First-principles data

HSE06 on r²SCAN geometries run on clean Si(100)-p(2×2) with buckled dimers, recoil ejection of Si from the surface, kick 25° from the outward normal at a random open azimuth to the Si atom, which has 3 Si-Si bonds to the surface and is outermost, 1.18 nm² cell at 0 K (remark: the same calculation in r2SCAN missed its lab check on differences between elements' cohesive energies) finished: ΔE for removal of neutral Si to infinity (all atoms frozen) = 6.47 eV